Simulation summary

Sc-doped Σ5 (001) twist grain boundary in bcc Mo, most favorable segregation site, 1 solute per 0.99 nm² by r²SCAN -> shortest Sc–Mo interatomic distance involving the solute 2.75 Å, q_Bader of the Sc solute 1.43 e, Sc solute Voronoi volume 18.3 Å3